DFT results

Within HSE06 on r2SCAN geometries, an O atom (bonded to 3 In and 1 Zn at 2.01 to 2.23 Å) in low-density a-InGaZnO4 (ρ = 5.24 g/cm³) (no defects, quench #4) (remark: such values missed their lab check; a learned potential made the glass) is found to have a ¹⁷O quadrupolar coupling constant C_Q of 3.36 MHz. An O atom (bonded to 4 Zn at 1.91 to 2.04 Å) in amorphous ternary oxide containing indium and zinc in a mole ratio of 1 to 3 (no defects, quench #1) was studied in r2SCAN with semicore states (remark: such values missed their lab check; a learned potential made the glass; the sign means little, as η is near 1), where its ¹⁷O quadrupolar coupling constant C_Q equals 2.05 MHz.